Formula  Symmetry  System  Functional  Remark  Result  observed
Ge₄S₃SeTe₄  P3m1  -  rVV10  without LO-TO splitting  highest-frequency Γ mode without LO–TO splitting 326 1/cm  -
Cs₂SeF₂BrCl₃  Fmm2  -  rMS-RPBEl  -  electron band mass 1.57 m0  -
Ta₃Ni  P4/mmm  -  GGA-PBEsol  -  B0 213 GPa  -
BaPd₂Au₄  I4/mmm  -  PET-MAD-S 1.6 (machine-learned potential)  -  enthalpy of formation -0.39 eV per atom  -
Ti₃Zn₂Cd  Cmmm  -  PET-OMat-S (machine-learned potential)  -  cell volume per atom 16.7 Å³ per atom  -
Ag₃Pd  I4/mmm  -  r²SCAN+rVV10  -  mean density of states in a window of roughly ±0.2 eV centred on EF 0.262 states/eV per atom; average Fermi velocity 11.17 10⁵ m/s  -
Na2In2S3Te  C2  -  HSE  -  computed E_gap 2.75 eV  -
AgAlB₄  P6/mmm  -  DFT-LDA  doubtful: it includes the strain energy of another functional's geometry  enthalpy of formation 0.17 eV per atom  -
CaRu2P2  I4/mmm  -  BEEF-vdW  -  mean density of states in a window of roughly ±0.2 eV centred on EF 0.280 states/eV per atom  -
Mo₄Se₃  R3̄m  at the lattice parameters of Bi₄Se₃  r²SCAN  -  magnetization M 0.86 μ_B/atom  -
CsLiI2  P4/nmm  -1.5% uniaxial strain along [001]  GAM  -  computed smallest valence-to-conduction band gap at the same k-point 3.545 eV  -
SrMgO₂  I4₁/amd  -  MS2  doubtful: it includes the strain energy of another functional's geometry  enthalpy of formation -2.65 eV per atom  -
PbGe₁₂Si₃  P3m1  -  PET-OMAD-S (machine-learned potential)  -  cell volume per atom 23.1 Å³ per atom  -
TaRu  Pmmn  on the lattice of MoRu  r²SCAN  -  mean density of states in a window of roughly ±0.2 eV centred on EF 1.111 states/eV per atom; average Fermi velocity 3.902 10⁵ m/s  -
ZnTiN₂  I4̄2d  -  WC  -  enthalpy of formation -1.23 eV per atom  -
RbNa2As  Fm-3m  -  RPA@r²SCAN  doubtful: it includes the strain energy of another functional's geometry  enthalpy of formation -0.49 eV per atom  -
LaPtGe₃  I4mm  +3% uniaxial strain parallel to [001]  GGA-PBEsol  -  cell volume per atom 20.1 Å³ per atom  -
KTlInTaSe₄  I222  -  TM  -  cell volume per atom 29.7 Å³ per atom  -
MoCu₂Au₂  P3̄m1  -  OFR2  -  mean density of states in a window of roughly ±0.2 eV centred on EF 0.525 states/eV per atom  -
Sc₂Co₃Pt  R3̄m  -  SevenNet-l3i5 (machine-learned potential)  -  B0 152 GPa  -
hexagonal TaB₂  -  -  GGA-PBEsol  -  unit-cell edge length a 3.086 Å; c 3.285 Å; calculated density 12.42 g/cc; average nearest-neighbor distance ⟨dNN⟩ 1.995 Å  a = 3.098, c = 3.225 Å (C32 (AlB2 type)), density 12.6 g/cm³ (298 K)
AsSeCl  P3m1  at 3 GPa  DFT-LDA  without LO-TO splitting  highest-frequency Γ mode without LO–TO splitting 290 1/cm  -
TaAlC2  P4/mmm  on the lattice of HfAlC2  r²SCAN  -  wavenumber of the lowest-lying optical phonon at the Brillouin zone centre (negative if imaginary) -115.4 1/cm  -
β-Ag₂CdI₄  I4̄2m  biaxially strained by -2.4% in the (100) plane  r²SCAN  -  total (electronic + ionic) dielectric constant 6.4  -